First-principles data

We ran GAM on Cs₃GeSb₃ in Cm, No. 8 (cell parameters taken from Cs₃PbSb₃) and found that its calculated band gap is 0.00 eV.